formula, system, theory, remark, thermochemical threshold energy at 0 K [eV]
appearance of Os⁺ from gas-phase OsS under electron impact (co-products: S + 2 e⁻), -, B2GP-PLYP-D3(BJ)//ωB97X-D3(BJ), "not checked against measurements; includes a large, rough spin-orbit shift", 12.51
dissociative ionization of gaseous Hf(SH)3 to Hf(SH)2⁺ + SH + 2e⁻ by electron impact, -, B2GP-PLYP-D3(BJ)//ωB97X-D3(BJ), not checked against measurements, 10.94
formation of the MoF4⁺/S⁻ ion pair in electron collisions with free MoSF4 molecules, -, CCSD(T)//ωB97X-D3(BJ), not checked against measurements; some of this molecule's thresholds have a large triples correction, 11.37
the gas-phase dissociative electron attachment e⁻ + GaCl → Ga + Cl⁻, -, CCSD(T)//ωB97X-D3(BJ), not checked against measurements, 1.19
gas-phase dissociative ionization e⁻ + Si(nBu)F2 → Si(nBu)F⁺ + F + 2 e⁻, -, ωB97M-V//ωB97X-D3(BJ), not checked against measurements, 13.09
the gas-phase ion-pair formation e⁻ + NiCl2(PH3) → NiCl(PH3)⁺ + Cl⁻ + e⁻, -, PBE0-D3(BJ)//ωB97X-D3(BJ), not checked against measurements, 7.64
gas-phase dissociative electron attachment e⁻ + SiMe(SiH3) → Si(SiH3) + CH3⁻, -, r2SCAN-D4//ωB97X-D3(BJ), not checked against measurements, 2.95
EI fragmentation IrH(CO)2 + e⁻ → [CO]⁺ + IrH(CO) + 2e⁻ (gas phase), -, CCSD(T)//ωB97X-D3(BJ), not checked against measurements, 15.95
the gas-phase dissociative ionization e⁻ + SnCl3(OtBu) → SnCl3⁺ + OtBu + 2 e⁻, -, PBE0-D3(BJ)//ωB97X-D3(BJ), not checked against measurements, 11.69
gas-phase dissociative electron attachment e⁻ + AlCl2(NMe3) → AlCl2⁻ + NMe3, -, CCSD(T)//ωB97X-D3(BJ), not checked against measurements, -0.87
gas-phase ion-pair formation e⁻ + RhMe(CO)3 → RhMe(CO)2⁻ + CO⁺ + e⁻, -, ωB97M-V//ωB97X-D3(BJ), not checked against measurements, 14.39
gas-phase dissociative electron attachment e⁻ + C2HF3 → CF2=CH⁻ + F, parent molecule: trifluoroethylene, CCSD(T)//ωB97X-D3(BJ), not checked against measurements, 3.18
gas-phase DEA reaction ZrCl3 + e⁻ → ZrCl2⁻ + Cl, -, PBE0-D3(BJ)//ωB97X-D3(BJ), not checked against measurements, 3.95
gas-phase DEA reaction TaCl4Br + e⁻ → TaCl4⁻ + Br, -, ωB97M-V//ωB97X-D3(BJ), not checked against measurements; far from the other functionals; a ground state's spin is unsure, 0.82
gas-phase dissociative ionization e⁻ + IrCp(C2Me2) → Ir(C2Me2)⁺ + Cp + 2 e⁻, C2Me2: 2-butyne, ωB97M-V//ωB97X-D3(BJ), not checked against measurements; a ground state's spin is unsure, 11.81
gas-phase ion-pair formation e⁻ + HfCl(NMe2) → Hf(NMe2)⁺ + Cl⁻ + e⁻, -, ωB97M-V//ωB97X-D3(BJ), not checked against measurements; the spin-orbit correction may lower a closed shell slightly too much, 7.55
the gas-phase ion-pair formation e⁻ + GaH2Et → GaHEt⁺ + H⁻ + e⁻, -, CCSD(T)//ωB97X-D3(BJ), not checked against measurements, 9.06
dissociative electron attachment to gas-phase RuHF2 yielding H⁻ and RuF2, -, PBE0-D3(BJ)//ωB97X-D3(BJ), not checked against measurements, 1.69
electron-impact ion-pair formation from gas-phase (CF3)2C=CH2 giving (CF3)2CCH⁺ and H⁻, parent molecule: hexafluoroisobutene, r2SCAN-D4//ωB97X-D3(BJ), not checked against measurements, 13.59
gas-phase dissociative ionization e⁻ + GaEt2 → GaEt + C2H5⁺ + 2 e⁻, -, r2SCAN-D4//ωB97X-D3(BJ), not checked against measurements, 9.54
dissociative ionization of gaseous B(NH2)3 to B(NH2)2⁺ + NH2 + 2e⁻ by electron impact, -, CCSD(T)//ωB97X-D3(BJ), not checked against measurements, 11.16
gas-phase dissociative ionization e⁻ + Sb(iPr)Cl2 → SbCl2 + iPr⁺ + 2 e⁻, -, r2SCAN-D4//ωB97X-D3(BJ), not checked against measurements, 9.45
gas-phase ion-pair formation e⁻ + Si(tBu)Cl2 → Si(tBu)Cl⁺ + Cl⁻ + e⁻, -, ωB97M-V//ωB97X-D3(BJ), not checked against measurements, 7.77
reaction WCl3Br2(g) + e⁻ → WCl2Br2⁺(g) + Cl(g) + 2e⁻, -, ωB97M-V//ωB97X-D3(BJ), not checked against measurements, 10.70